Simulation summary

crystal	space group	system	functional	Ga vacancy formation energy with RPA correction [eV]
zinc blende gallium arsenide	F-43m	neutral Ga-site vacancy	r2SCAN with the RPA's correction	3.83